Calculated properties

LDA run on Zr₂S [P6₃/mmc] finished: DOS within ~0.2 eV of EF = 0.452 states/eV per atom